Simulation summary

With PBEsol, we obtain for YIrGe₂ (Cmcm) a theoretical bandgap of 0.00 eV.
Calculations on K₃SiTe₃ (C2/m) with SevenNet-0 (machine-learned potential) yield a formation energy of -0.86 eV per atom.